First-principles data

Vanadium-site Si in maricite-type AgMgVO$_4$ was studied in r²SCAN with HSE06 band edges (remark: further charges may be stable), where its 300 K emission peak width (FWHM) for capture of a CBM electron by the 0 charge state equals 0.55 eV.

A neutral Mo vacancy in Mo2C (P-31m) (Mo-rich) was studied in DFT-r2SCAN, where its energy of formation equals 2.22 eV.

Within r²SCAN with HSE06 band edges, Zn-site Al in 15R-ZnS (Wyck. 3a, frac. coords. 0 0 0.27) (remark: further charges may be stable) is found to have a (0/+1) donor level above the valence band of 3.38 eV and a (0/+1) donor level below the conduction band of 0.04 eV. In experiments on ZnS (phase not stated), the defect level below the conduction band is 100 meV (for Al, donor).

The (100) surface plane of Cu<sub>2</sub>BiYO<sub>2</sub>S<sub>2</sub> (P4mm, tetragonal) (terminated by BiCuOS over YCuOS, from the bulk band edges) was studied in DFT-r2SCAN, where its electron affinity equals 3.48 eV.

A (105)-oriented surface of CaC2-type BaO$_2$ (a half layer of BaO$_2$ termination above BaO$_2$, from the bulk band edges) was studied in DFT-r2SCAN, where its ionisation energy equals 3.89 eV.

A (001)-oriented surface of BaTeO$_4$ (P2$_1$/c) (O termination above Ba, from the bulk band edges) was studied in DFT-HSE06, where its electron affinity equals 2.21 eV.

A (100)-oriented surface of zircon-type TbCrO$_4$ (O termination above TbCrO$_2$) was studied in DFT-r2SCAN, where its mean tensile surface stress (τ$_{11}$ + τ$_{22}$)/2 equals 1.3 N/m.

Sc-site Mg in ordered Sc$_{0.125}$Ga$_{0.875}$N (Cm) was studied in DFT-HSE06 (remark: further charges may be stable), where its ZPL energy for electron capture by the 0 charge state equals 2.89 eV, its reorganization energy for electron capture by the q = 0 defect equals 0.52 eV, its avg. phonon energy (e⁻ capture at q = 0) equals 61 meV, its lower bound on the electron–phonon coupling strength (Huang–Rhys S) for electron capture at defect charge 0 equals 8.5, its classical barrier for nonradiative electron capture in the 0 charge state equals 2.72 eV and its peak emission energy E$_{em}$ for electron capture at charge 0 (if radiative) equals 2.37 eV.

Within DFT-r2SCAN, In interstitial migration in AlAs (zinc-blende, q = +1) is found to have a 3D migration barrier of 0.69 eV.

A Mg-site vacancy in olivine-type Mg$_2$GeSe$_4$ (4c site (0.23, 0.25, 0.5)) was studied in r²SCAN with HSE06 band edges (remark: further charges may be stable), where its ZPL energy for electron capture by the -1 charge state equals 1.44 eV, its reorganization energy for electron capture by the q = -1 defect equals 0.40 eV, its avg. phonon energy (e⁻ capture at q = -1) equals 26 meV, its lower bound on the electron–phonon coupling strength (Huang–Rhys S) for electron capture at defect charge -1 equals 15.7, its classical barrier for nonradiative electron capture in the -1 charge state equals 0.67 eV and its peak emission energy E$_{em}$ for electron capture at charge -1 (if radiative) equals 1.04 eV.

A Ba-site vacancy in Ba$_4$MgSi$_2$N$_6$ (Fddd) (Wyckoff position 16g (0.12, 0.12, 0.47)) was studied in DFT-HSE06 (remark: further charges may be stable), where its (-2/-1) double acceptor level above the valence band equals 0.57 eV and its (-2/-1) double acceptor level below the conduction band equals 1.99 eV.

Within DFT-r2SCAN, the (100) surface of LaBi3Mn4O12 (Pm) (ending in 2 O over O, LaBiMn2, O, 2 O, 2 O and O) is found to have a vacuum work function of 4.17 eV.

A (001)-oriented surface of Bi$_2$Mo$_3$O$_{12}$ (P2$_1$/c) (O termination above Bi (out of BiO), O (out of BiO), O, MoO$_2$ and O, from the bulk band edges) was studied in DFT-HSE06, where its electron affinity equals 3.92 eV.

A (100)-oriented surface of Hf$_2$Cr$_2$C$_3$ (C2/m) (a half layer of C termination above Hf) was studied in DFT-r2SCAN, where its vertical relaxation of surface carbon (negative towards the centre of the slab) equals -0.23 Å.

A (201)-oriented surface of orthorhombic LaS$_2$ (S termination above S and 2 S) was studied in DFT-r2SCAN, where its energy of filled surface states above the top of the valence band equals 0.21 eV and its mean tensile surface stress (τ$_{11}$ + τ$_{22}$)/2 equals 0.4 N/m.

Within r²SCAN with HSE06 band edges, a substitutional P atom in hexagonal diamond Si (at the defect's most favorable μ limit) is found to have an E$_{form}$ (E$_F$ at midgap) of 0.42 eV.

Within r²SCAN with HSE06 band edges, a Ga-site vacancy in MgGa$_2$SiAs$_4$ (I-42m) (at the defect's most favorable μ limit) (remark: further charges may be stable) is found to have a ΔE$_f$(q = -3) with the Fermi energy at the VBM of 5.07 eV.

As-site Si in zircon-type HoAsO$_4$ (at the defect's most favorable μ limit) was studied in r²SCAN with HSE06 band edges (remark: further charges may be stable), where its ΔE$_f$(q = 0) with the Fermi energy at the VBM equals 1.27 eV and its ΔE$_f$(q = -1) with the Fermi energy at the VBM equals 3.11 eV.

Within DFT-HSE06, Hf-site Y paired with O-site N in hafnon (HfSiO$_4$) (remark: N_O–Y_Hf(+4) may not be converged; the host may rearrange around N_O–Y_Hf(+4); N_O(+5) may not be converged; the host may rearrange around N_O(+5)) is found to have a pair binding energy for $\mathrm{N_{O}}^{+5}$ + $\mathrm{Y_{Hf}}^{-1}$ → ($\mathrm{N_{O}}$–$\mathrm{Y_{Hf}}$)$^{+4}$ (> 0 is attractive) of 1.72 eV.

A neutral C-site vacancy in Hf$_6$C$_4$As (Cmcm) (8f (0, 0.36, 0.04), under carbon-rich growth conditions) was studied in DFT-r2SCAN, where its energy of formation equals 2.67 eV.

Cl on S's site in ottemannite Sn2S3 (Pnma) (site 4c at 0.28 0.25 0.71) was studied in r²SCAN+rVV10 with HSE06 band edges (remark: further charges may be stable), where its emission bandwidth at room temperature for hole capture by a center of charge -1 equals 0.36 eV.

Within DFT-r2SCAN, a (111)-oriented surface of LiCo$_2$Ge (Fm-3m) (a half layer of Li termination above Co) is found to have a vacuum work function of 2.84 eV.

The (10-10) surface of Cs3Cr2Br9 (P63/mmc) (ending in half a plane of Cs over Br, from the bulk band edges) was studied in DFT-HSE06, where its electron affinity equals 3.55 eV.

Within r²SCAN+rVV10, a self-trapped electron in wurtzite ZnTe (P6$_3$mc) (remark: no self-trapped carrier was found) is found to have a polaron stabilization energy of 0.00 eV.